First-principles data

When Cu2MnSiSe4 (Pmn21) is calculated with r2SCAN meta-GGA, the electron effective mass m* is 0.71 m₀.
When triclinic C$_{14}$H$_{15}$NO$_{5}$ (P1, no. 1) is calculated with r²SCAN+rVV10, the electron effective mass m* is 5.20 m₀.
We ran r²SCAN+rVV10 on RbTlAgCl3 (P21/m) and found that its electron effective mass m* is 0.86 m₀.
When monoclinic Ba$_{2}$AgGaS$_{4}$ (P2$_{1}$/c, no. 14) is calculated with r²SCAN+rVV10, the electron effective mass m* is 0.52 m₀.
When schafarzikite-type MgSb$_{2}$O$_{4}$ is calculated with r2SCAN meta-GGA, the electron effective mass m* is 1.00 m₀.
We ran r2SCAN meta-GGA on K2AgAcF8 (P-1) and found that its electron effective mass m* is 35.00 m₀.
We ran r²SCAN+rVV10 on orthorhombic Ba$_{2}$CdAs$_{2}$ (Cmc2$_{1}$, no. 36) and found that its electron effective mass m* is 0.19 m₀.
We ran r²SCAN+U on alpha-SrCr$_{2}$O$_{4}$ and found that its electron effective mass m* is 2.10 m₀.
We ran r²SCAN+U on triclinic TiV$_{7}$O$_{12}$ (P1, no. 1) and found that its electron effective mass m* is 17.00 m₀.
We ran r2SCAN meta-GGA on rhombohedral Rb$_{2}$Pb(CO$_{3}$)$_{2}$ (R$\bar{3}$m, no. 166) and found that its electron effective mass m* is 0.68 m₀.
When monoclinic LiHoP$_{4}$O$_{12}$ (C2/c, no. 15) is calculated with r2SCAN meta-GGA, the electron effective mass m* is 0.53 m₀.
When triclinic Ra$_{2}$B$_{2}$O$_{5}$ (P$\bar{1}$, no. 2) is calculated with r2SCAN meta-GGA, the electron effective mass m* is 0.44 m₀.
We ran r²SCAN+rVV10 on triclinic C$_{10}$H$_{10}$Cl$_{2}$N$_{6}$O (P$\bar{1}$, no. 2) and found that its electron effective mass m* is 9.20 m₀.
We ran r²SCAN+rVV10 on Ba4BiPBr2 (P2/m) and found that its electron effective mass m* is 0.46 m₀.
When triclinic C$_{18}$H$_{30}$N$_{8}$NiO$_{10}$ (P$\bar{1}$, no. 2) is calculated with r²SCAN+rVV10, the electron effective mass m* is 4.20 m₀.
We ran r2SCAN meta-GGA on monoclinic LaEr$_{3}$S$_{6}$ (P2$_{1}$/m, no. 11) and found that its electron effective mass m* is 0.71 m₀.
We ran r²SCAN+rVV10 on triclinic C$_{14}$H$_{12}$N$_{2}$O$_{4}$ (P$\bar{1}$, no. 2) and found that its electron effective mass m* is 5.20 m₀.
We ran r2SCAN meta-GGA on LiAlOS (Pmc21) and found that its electron effective mass m* is 0.41 m₀.
When trigonal AgPt$_{2}$Se$_{3}$ (P$\bar{3}$m1, no. 164) is calculated with r2SCAN meta-GGA, the electron effective mass m* is 0.20 m₀.
We ran r2SCAN meta-GGA on orthorhombic PbMgCdO$_{4}$ (Imma, no. 74) and found that its electron effective mass m* is 0.24 m₀.
We ran r²SCAN+U on trigonal AcFeSbO$_{6}$ (P$\bar{3}$1c, no. 163) and found that its electron effective mass m* is 1.20 m₀.
When Ag4MnGe2S7 (Cc) is calculated with r2SCAN meta-GGA, the electron effective mass m* is 0.26 m₀.
When monoclinic C$_{4}$H$_{20}$N$_{4}$O$_{6}$P$_{2}$Zn (P2$_{1}$/c, no. 14) is calculated with r²SCAN+rVV10, the electron effective mass m* is 1.10 m₀.
We ran r²SCAN+U on triclinic Ti$_{4}$O$_{7}$ (P1, no. 1) and found that its electron effective mass m* is 5.00 m₀.
When tetragonal FrYS$_{4}$ (P4/nbm, no. 125) is calculated with r²SCAN+rVV10, the electron effective mass m* is 0.60 m₀.
When NaBe2GaF8 (C2/m) is calculated with r2SCAN meta-GGA, the electron effective mass m* is 0.75 m₀.
We ran r²SCAN+rVV10 on monoclinic SbAsO$_{4}$ (P2$_{1}$/m, no. 11) and found that its electron effective mass m* is 0.96 m₀.
We ran r2SCAN meta-GGA on Sr2P2O7 (Pnma) and found that its electron effective mass m* is 0.53 m₀.
When trigonal ZrW$_{2}$O$_{8}$ (P$\bar{3}$m1, no. 164) is calculated with r²SCAN+rVV10, the electron effective mass m* is 0.91 m₀.
When trigonal KSrAsCl$_{6}$ (P312, no. 149) is calculated with r²SCAN+rVV10, the electron effective mass m* is 1.80 m₀.
When monoclinic YScPt$_{2}$Sb$_{2}$ (Pm, no. 6) is calculated with r2SCAN meta-GGA, the electron effective mass m* is 0.91 m₀.
We ran r²SCAN+rVV10 on monoclinic C$_{6}$H$_{7}$NO$_{2}$S (Pc, no. 7) and found that its electron effective mass m* is 3.70 m₀.